Computed values

ecandrewsite (ZnTiO3), (0001) facet, slab thickness = 9.2 Å / DFT (PBEsol) / VBM depth below vacuum 6.5 eV
(100)-oriented cubic GeTe surface, slab thickness = 6.0 Å / DFT (PBEsol) (remark: doubtful: the cells may differ in a second way, such as a distortion that only some of them made, so their differences needn't come from the stated change) / mean distance to the closest neighbouring atom 2.700 angstrom / separation of the film's two opposite outermost atomic planes 3.062 angstrom / min. internuclear distance 2.700 angstrom
sodium lithium oxide NaLiO4 (space group P2/m), (110) facet, slab thickness = 10.2 Å / DFT (PBEsol) / WF 4.7 eV
galena (PbS) (space group Fm-3m), (001) surface, 8.9 Å film / DFT (PBEsol) / conduction band minimum below the vacuum level 3.6 eV; vs expt.: PbS (Fm-3m): electron affinity = 4.6 eV (300 K)
Pt3Te3SeS2 (space group R3) / DFT (PBEsol) / density 9.845 g/cm3 / mean distance to the closest neighbouring atom 2.541 angstrom / lattice constant a 6.675 angstrom / c 14.57 angstrom / average bond length from Se to its 3 closest atoms 2.576 angstrom / average bond length from Te to its 3 closest atoms 2.631 angstrom
TaSnSeS3, 2D sheet / WC / WF 5.4 eV
NiSb2 (space group Pnnm), (010) surface, 6.4 Å film / DFT (PBE) / E_surf 0.8 J m⁻²
zirconium nitride ZrN (space group P63/mmc), neutral N vacancy, 36-atom simulation cell / optB88-vdW / average DOS within approximately ±0.4 eV of the Fermi level 0.307 states/eV per atom
ε-InSe, 2D sheet, 2 monolayers / HSEsol / VBM depth below vacuum 6.1 eV
ScGe2SbTe5 (space group P3m1), neutral Ge-on-Te antisite (next to 6 Ge), 36-atom simulation cell / rev-vdW-DF2 / calculated largest energy gap near the Fermi level 0.361 eV / calculated energy of the lowest unoccupied state relative to the highest occupied state 0.000 eV
(11-20)-oriented TlAlPAs surface (space group P3m1), slab thickness = 10.3 Å / HSE06 hybrid DFT / calculated lowest direct bandgap 1.262 eV
In3GaSe4 (space group P3m1), neutral In vacancy (site 1 of 3), 32-atom cell, from the pure elements / r²SCAN+D3(BJ) (remark: doubtful: it includes the strain energy of another functional's geometry) / formation enthalpy 3.0 eV
Ti2TaNi2Al11 (space group P4mm) / DFT (PBE) / average DOS within approximately ±0.4 eV of the Fermi level 0.386 states/eV per atom
scandium aluminum nitride ScAlN2 (space group P4/mmm), (110) facet, slab thickness = 6.4 Å / HSEsol / VBM depth below vacuum 4.3 eV
Sn2SSe (space group Pmn21), (100) surface, 6.2 Å film / RPBE / conduction band minimum below the vacuum level 4.1 eV
wurtzite SiC, Sb-on-Si substitution, 1 in every 18 substituted / DFT (PBEsol) / calculated largest energy gap near the Fermi level 2.148 eV / calculated energy of the lowest unoccupied state relative to the highest occupied state 0.000 eV; vs expt.: undoped SiC (2H, P63mc): band gap = 3.2 eV
SnPb2SiO8 (space group P2) / DFT (PBEsol) / density 8.170 g/cm3 / mean distance to the closest neighbouring atom 1.917 angstrom / lattice constant a 4.752 angstrom / b-axis lattice constant 5.738 angstrom / c 5.151 angstrom / interaxial angle β in the conventional cell 94.08 deg
P-AuBr, 2D sheet, 2 monolayers / PBE+D3(BJ) / cleaving energy 0.3 J m⁻²
Ti4PdPt3Sn3Si (space group R3m) / AM05 / direction-averaged hole mass mh (harmonic mean) 0.778 m_0
Ni6PSn2 (space group P-62m) / DFT-LDA / average DOS within approximately ±0.4 eV of the Fermi level 0.278 states/eV per atom
yttrium scandium nitride YSc2N3 (space group I4/mmm), (110) facet, slab thickness = 4.6 Å / PET-OMAD-S (machine-learned potential) / E_surf 1.1 J m⁻²
LaCI (space group C2/m), 2D sheet, 2 monolayers / PBE+D3(BJ) / cleaving energy 0.2 J m⁻²
SiGe (space group R-3m), (10-10) surface, 5.7 Å film, hydrogen-capped / DFT (PBE) / VBM depth below vacuum 4.9 eV
AgP2BiSe6 (space group R-3), 2D sheet, 4 monolayers / r²SCAN+D3(BJ) / VBM depth below vacuum 5.7 eV